Task: estimate the PET-OMat-S (machine-learned potential) result for Zr2BN (Cmcm).
Answer: ΔH<sub>f</sub> -1.28 eV per atom

Task: estimate the DFT-r2SCAN result for HfTi2SiC4 (P3m1).
Answer: ΔH<sub>f</sub> -0.34 eV per atom

Q: What does r²SCAN-L give for an I-for-S substitution (I<sub>S</sub>) (site 4 of 4) in hexagonal V<sub>2</sub>TaMoS<sub>8</sub> (P-6m2, No. 187) (on 1 of 24 sublattice sites)?
A: The electronic density of states near the Fermi level (within about 0.4 eV) is 0.350 states/eV per atom, the degree of spin polarisation around E<sub>F</sub> is -31.73 %, the net μ<sub>spin</sub> per cell is 6.438 μ_B and the highest spin moment of any atom is 0.997 μ_B.

Q: What does LDA+U give for neutral Mg on the Sn site (Mg<sub>Sn</sub>) (site 3 of 4) in a sheet of MgSn<sub>4</sub>ZnO<sub>6</sub> (36 atoms per supercell)?
A: The calculated width of the largest electronic gap close to E<sub>F</sub> is 2.265 eV and the calculated energy separation between the highest filled and lowest empty states is 2.265 eV.

Task: estimate the r²SCAN+D3(BJ) result for a (001)-oriented monoclinic VTaO<sub>4</sub> surface (P2<sub>1</sub>/c, No. 14) (t<sub>film</sub> = 10.0 Å).
Answer: conduction band minimum below the vacuum level 4.41 eV

Task: estimate the DFT-PBEsol result for a (110)-oriented Heusler TiCo<sub>2</sub>Al surface (Fm-3m, No. 225) (t<sub>film</sub> = 4.1 Å).
Answer: total magnetic moment per atom 0.00 μ_B/atom

Task: estimate the DFT-r2SCAN result for a (001)-oriented monoclinic Ba<sub>2</sub>Ca<sub>3</sub>Ag<sub>2</sub> surface (C2/m, No. 12) (t<sub>film</sub> = 8.8 Å).
Answer: work function φ 2.76 eV

Task: estimate the r²SCAN+D3(BJ) result for a (110)-oriented tetragonal PdCu<sub>4</sub>Zn<sub>5</sub> surface (P4/mmm, No. 123) (t<sub>film</sub> = 4.2 Å) (remark: doubtful: it includes the strain energy of another functional's geometry).
Answer: surface energy γ 1.66 J m⁻²

Q: What does DFT-HSE06 give for a neutral vacant In site (Va<sub>In</sub>) (5-fold site) in rhombohedral Cd<sub>2</sub>In<sub>2</sub>O<sub>5</sub> (R3m, No. 160) (36 atoms per supercell)?
A: The calculated width of the largest electronic gap close to E<sub>F</sub> is 0.672 eV, the net μ<sub>spin</sub> per cell is 3 μ_B and the highest spin moment of any atom is 0.760 μ_B.

Q: What does HSEsol give for a (001)-oriented cubic SrNiSi surface (P2<sub>1</sub>3, No. 198) (t<sub>film</sub> = 9.4 Å)?
A: The calculated electronic band gap is 0.00 eV.

Task: estimate the DFT-HSE06 result for a neutral vacant Co site (Va<sub>Co</sub>) in tetragonal Co<sub>8</sub>NiB<sub>2</sub>Si<sub>4</sub> (I-42m, No. 121) (30 atoms per supercell).
Answer: electronic density of states near the Fermi level (within about 0.4 eV) 0.402 states/eV per atom

Task: estimate the DFT-r2SCAN result for tetragonal Rh<sub>4</sub>PtGa<sub>5</sub> (P4/mmm, No. 123).
Answer: a 2.924 Å and c 16.16 Å

Q: What does PET-OMAD-S (machine-learned potential) give for a neutral vacant S site (Va<sub>S</sub>) (4-fold site) in tetragonal Sc<sub>3</sub>S<sub>4</sub> (I4/mmm, No. 139) (35-atom cell, Sc-rich growth conditions)?
A: The E<sub>form</sub> is 0.22 eV.

Task: estimate the DFT-PBEsol result for a thin (100)-oriented layer of V<sub>3</sub>Ga<sub>2</sub> (~10 Å thick, outermost Ga replaced by Al) (remark: doubtful: the cells may be in different spin or electronic states, so their differences needn't come from the stated change).
Answer: total magnetic moment per atom 0.02 μ_B/atom

Q: What does AM05+SOC give for orthorhombic La<sub>2</sub>Ce<sub>4</sub>CoSn<sub>2</sub> (Amm2, No. 38) (remark: doubtful: it includes the strain energy of another functional's geometry)?
A: The mixing energy relative to La<sub>6</sub>CoSn<sub>2</sub> and Ce<sub>6</sub>CoSn<sub>2</sub> in the P-62m structure is 32.88 meV/atom.

Task: estimate the DFT-PBEsol result for orthorhombic K<sub>5</sub>H<sub>4</sub>F (Immm, No. 71).
Answer: lowest zone-centre optic mode frequency (negative when imaginary) 74.60 1/cm

Q: What does DFT-r2SCAN give for a Mn-for-Ti substitution (Mn<sub>Ti</sub>) (3-fold site) in rhombohedral Ti<sub>8</sub>C<sub>5</sub> (R-3m, No. 166) (on 1 of 16 sublattice sites)?
A: The a is 6.103 Å, the c is 14.82 Å, the avg. dopant–NN distance (3 neighbors) is 2.065 Å and the volume change per atom is -0.793 %.

Q: What does DFT-PBEsol give for trigonal Nb<sub>2</sub>V<sub>2</sub>CN<sub>3</sub> (P3m1, No. 156)?
A: The mean atomic volume is 9.5 Å³/atom.

Task: estimate the SCAN0 result for a Bi-for-P substitution (Bi<sub>P</sub>) in tetragonal Cs<sub>2</sub>Ca<sub>2</sub>PAs (P4mm, No. 99) (12.5% Bi doping).
Answer: calculated width of the largest electronic gap close to E<sub>F</sub> 3.035 eV and calculated energy separation between the highest filled and lowest empty states 3.035 eV

Task: estimate the DFT-r2SCAN result for a (110)-oriented orthorhombic RhSn<sub>4</sub> surface (Ccce, No. 68) (t<sub>film</sub> = 11.1 Å).
Answer: work function φ 4.28 eV

Task: estimate the MACE-MPA-0 (machine-learned potential) result for Rb3AuBr2 (Immm).
Answer: Voigt–Reuss–Hill shear modulus 6.76 GPa, Young's modulus E in the Hill approximation 17.22 GPa, Voigt-Reuss-Hill Poisson ratio ν<sub>VRH</sub> 0.274, polycrystalline longitudinal sound velocity 2.326 km s⁻¹, polycrystalline shear wave velocity 1.299 km s⁻¹ and θ<sub>D</sub>^el 123.5 K

Q: What does DFT-HSE06 give for a (100)-oriented tetragonal Pd<sub>7</sub>InSb<sub>2</sub> surface (I4/mmm, No. 139) (t<sub>film</sub> = 4.0 Å)?
A: The electronic density of states near the Fermi level (within about 0.2 eV) is 0.340 states/eV per atom.

Q: What does DFT-HSE06 give for a neutral vacant H site (Va<sub>H</sub>) in rhombohedral YC<sub>3</sub>O<sub>6</sub>H<sub>3</sub> (R3m, No. 160) (26 atoms per supercell)?
A: The calculated width of the largest electronic gap close to E<sub>F</sub> is 3.471 eV, the calculated energy separation between the highest filled and lowest empty states is 3.471 eV, the net μ<sub>spin</sub> per cell is 1 μ_B and the highest spin moment of any atom is 0.229 μ_B.

Q: What does DFT-PBEsol give for a neutral vacant Cu site (Va<sub>Cu</sub>) (next to 12 Cu) in tetragonal AgCu<sub>3</sub> (P4/mmm, No. 123) (32 atoms per supercell)?
A: The electronic density of states near the Fermi level (within about 0.4 eV) is 0.293 states/eV per atom.

Task: estimate the BEEF-vdW result for tetragonal IrAg<sub>8</sub> (I4/mmm, No. 139).
Answer: electronic density of states near the Fermi level (within about 0.4 eV) 0.459 states/eV per atom

Task: estimate the rVV10 result for a sheet of Nb2Mo3S7Se3 (Cm) (1 layer).
Answer: ΔH<sub>f</sub> -0.84 eV per atom

Q: What does DFT-HSE06 give for a (100)-oriented tetragonal Np surface (P4/nmm, No. 129) (t<sub>film</sub> = 6.8 Å)?
A: The work function φ is 3.54 eV.

Task: estimate the optB88-vdW result for a Ta-for-Nb substitution (Ta<sub>Nb</sub>) (site 1 of 2) in monoclinic Nb<sub>2</sub>WMoS<sub>8</sub> (Pm, No. 6) (on 1 of 4 sublattice sites).
Answer: electronic density of states near the Fermi level (within about 0.4 eV) 0.492 states/eV per atom

Q: What does DFT-r2SCAN give for V2MnBr6 (C2/m) (remark: not the ground state)?
A: The total magnetic moment per atom is 1.22 μ_B/atom.

Task: estimate the rVV10 result for a two-dimensional crystal of monoclinic TaSnPtS<sub>6</sub> (Cm, No. 8) (number of layers: 2).
Answer: electronic density of states near the Fermi level (within about 0.2 eV) 0.367 states/eV per atom

Task: estimate the DFT-HSE06 result for monoclinic Ga<sub>4</sub>Al<sub>6</sub>P<sub>5</sub>Sb<sub>5</sub> (Cm, No. 8).
Answer: calculated width of the largest electronic gap close to E<sub>F</sub> 0.646 eV and calculated energy separation between the highest filled and lowest empty states 0.646 eV

Q: What does DFT-PBEsol give for orthorhombic Ru<sub>2</sub>AgCu<sub>3</sub> (Amm2, No. 38)?
A: The electronic density of states near the Fermi level (within about 0.2 eV) is 1.152 states/eV per atom, the Voigt–Reuss–Hill shear modulus is 52.11 GPa, the Young's modulus E in the Hill approximation is 143.7 GPa, the Voigt-Reuss-Hill Poisson ratio ν<sub>VRH</sub> is 0.379, the polycrystalline longitudinal sound velocity is 5.043 km s⁻¹ and the polycrystalline shear wave velocity is 2.224 km s⁻¹.